Calculated properties

crystal	space group	case	method	remark	result
Mg2Pt2Ga	C2/m	-	rev-vdW-DF2	-	density of states within about 0.4 eV of the Fermi level 0.321 states/eV per atom
Lu2ZnIn	P4/mmm	-	SOGGA	-	density of states within about 0.4 eV of the Fermi level 0.602 states/eV per atom
OsAlO4	P2_1/c	-	optPBE-vdW	-	density of states within about 0.4 eV of the Fermi level 0.546 states/eV per atom; spin polarisation near the Fermi level -19.11 %; largest spin moment on one atom 0.477 μB
Ti2WMoS2Se6	Pmm2	biaxial ε∥ = +1%, (010) plane	r2SCAN	-	density of states within about 0.4 eV of the Fermi level 0.491 states/eV per atom
Y2O	Fddd	-	r2SCAN	-	density of states within about 0.4 eV of the Fermi level 0.591 states/eV per atom; highest zone-centre vibration of the computed cell 345.8 cm⁻¹
Ba2Ag6AlGa3	P-6m2	-	HSE06	doubtful	density of states within about 0.4 eV of the Fermi level 0.453 states/eV per atom
ScHfP2	C2/m	-	r2SCAN	-	density of states within about 0.4 eV of the Fermi level 0.330 states/eV per atom
Sr4Cd3AgIn4	Pm	-	PBEsol	-	density of states within about 0.4 eV of the Fermi level 0.455 states/eV per atom; shear modulus (Hill average) 24.45 GPa; Young's modulus (Hill average) 61.40 GPa; highest zone-centre vibration of the computed cell 152.4 cm⁻¹; energy of mixing from SrAgIn and SrCdIn in the Imm2 structure -2.573 meV/atom; Poisson's ratio (Hill average) 0.256